formula	case	method	bond distance R(Cl–In) [Å]	vertical offset Δz from the highest non-H atom of the pre-adsorption surface [Å]
Ru(0001) slab with H adatoms in threefold fcc sites at full monolayer coverage	Cl atom (bonded to In; one of 3 alike) of intact adsorbed InCl3, adsorbate coverage of 0.99 per nm²	r2SCAN+rVV10	2.36	3.5